| compound | case | functional | remark | result |
|---|---|---|---|---|
| amorphous SiO2 surface with 4.1 OH groups per nm² | band of the C-C stretch of CH bonded to two C and Hf (mixed with the skeletal bend at Hf bonded to five C, N and two O; the lower in wavenumber of 2 such; one mode per cell) at the reacting site after the step O-H* + O-Hf(C5H5)(NMe2)2* → (O)2Hf(C5H5)(NMe2)* + HNMe2 (earlier: HfCp(NMe2)3 binds at O-H and loses NMe2 as HNMe2), computational cell 1.5 nm² in area | r²SCAN+rVV10 | one small patch, and a learned potential made the glass; the product may have lower forms | mean length of the stretching bonds 1.416 Å; Cartesian force constant between the bond's two atoms (along the bond) 28.9 eV/Å²; share of the named motion in the band 63 % |
| amorphous indium gallium zinc oxide with an atomic ratio of In:Ga:Zn = 3:1:2 | O atom (bonded to 3 In; 3.11 Å from the defect) at interstitial H (charge -1; as a hydroxyl; nearest metals In at 2.6 Å, In at 2.7 Å, In at 3.0 Å, In at 3.0 Å and In at 3.1 Å) | r²SCAN | such values missed their lab check; a learned potential made the glass; the structure isn't a minimum in HSE06; it may ionize in a larger cell; metals trap two of the electrons, and in HSE06 such forms are almost never as stable as charge +1; includes a lasting rearrangement of the glass | quadrupole coupling C_Q of ¹⁷O -5.77 MHz; field-gradient asymmetry η 0.87 |